Computed values

Q: What does MS0 give for ordered Ta0.25Nb0.75P in Cm, monoclinic (remark: doubtful: it includes the strain energy of another functional's geometry)?
A: The formation energy per atom is -0.94 eV per atom.

Task: estimate the r2SCAN result for Na2LiInBr6 (sodium lithium indium bromide) in R3, rhombohedral (remark: doubtful).
Answer: hole effective mass (harmonic mean over directions) 1.728 m_0

Q: What does LDA give for Sr3P2 in C2/m?
A: The calculated bandgap energy is 1.32 eV.

Q: What does DD-RSH-CAM give for KTlIn2Cl4 in P2/m (on the lattice of RbTlIn2Cl4)?
A: The calculated direct band gap is 3.658 eV.